Simulation summary

Q: What does DFT-HSE06 give for AlScGa2P4 (I2_12_12_1, no. 24) (remark: doubtful: it includes the strain energy of another functional's geometry)?
A: The energy of mixing from GaAlP2 and GaScP2 in the P-4m2 structure is 26.72 meV/atom.

Q: What does DFT-PBE give for Al3ScGa4P8 (Fmm2, no. 42) (remark: doubtful: it includes the strain energy of another functional's geometry)?
A: The energy of mixing from GaAlP2 and GaScP2 in the P-4m2 structure is 18.16 meV/atom.